First-principles data

Compound & Space group & System & Method & Remark & Result \\
\hline
a-InGaZnO$_4$ slab with a surface OH concentration of 6.9 per nm² & - & reaction O-H* + SiHCl3 → O-SiHCl2* + HCl (first ligand exchange), in-plane supercell area of 1.16 nm² & rev-vdW-DF2//r²SCAN+rVV10 & r2SCAN+rVV10 missed its lab check on barriers; a higher saddle may lie on the way; one patch of a glass that a learned potential made; other bonds change too & E$_{act}$ (adsorbed reactants → TS) 0.74 eV; overall energy barrier including desorption (largest rise from any state to a subsequent one) 0.74 eV \\
iridium dioxide & P4$_2$/mnm & Ag in solid solution, element-rich limits at μ$_i$ = μ$_i$(pure element) or where a vacancy formation energy reaches zero, other compounds neglected & DFT (r2SCAN) & not checked against measurements; this route is in doubt & Ir-rich equilibrium activation enthalpy of interstitial diffusion, with its most stable site as the zero of energy 2.70 eV; O-rich equilibrium activation enthalpy of interstitial diffusion, with its most stable site as the zero of energy 5.56 eV \\
bare (010)-oriented β-Ga$_2$O$_3$ surface & - & O atom (in O2; bonded to O, and to Ga of the surface; accepting an H bond from O; one of 2 alike) of reacted H2O2 (split into O2 (on Ga) and 2 × H (on O)), 0.73 nm⁻² coverage & r²SCAN ΔSCF on r²SCAN+rVV10 geometries & its lab check passed, but had no case like this; the surface is metastable, as it has a lower form; other products may be lower & O 1s initial-state shift vs. the substrate line 0.92 eV \\
anatase titania & - & point defect Co$_\text{Ti}$, total magnetic moment 3 μB for q = +2 and 2 μB for q = +1, metastable configuration at q = +1 & HISS & the same atoms are lower as another defect; the spin is unsure; the carrier changes its orbital on the way; such barriers missed their lab check, and real ones can be far lower & classical electron capture barrier at charge +2 from the configuration coordinate diagram 1.47 eV; Marcus barrier for electron capture in charge state +2 1.71 eV \\